Compound  Case  Theory  Remark  Zn 1s binding energy shift in the initial-state approximation, relative to the Zn mean in the pristine film [eV]  Zn 1s binding energy shift in the initial-state approximation, relative to the same atom without the defect [eV]
amorphous In-Zn oxide (In:Zn = 1:2)  Zn atom (bonded to 3 O; to 4 O without the defect; 1.84 Å from the defect) at an O vacancy with one H 2.5 Å away (charge -1; as H on metal; the missing O was bonded to 1 In and 3 Zn; the metals nearest to the vacant site are In at 1.6 Å, Zn at 1.8 Å, Zn at 1.8 Å, Zn at 2.1 Å and In at 3.4 Å)  r²SCAN  not checked against measurements; a learned potential made the glass; it may ionize in a larger cell; metals trap two of the electrons, and in HSE06 such forms are almost never as stable as charge +1; without the cell's charged background, about 0.2 eV higher per unit of positive charge; with the core hole its sign may differ  0.72  0.70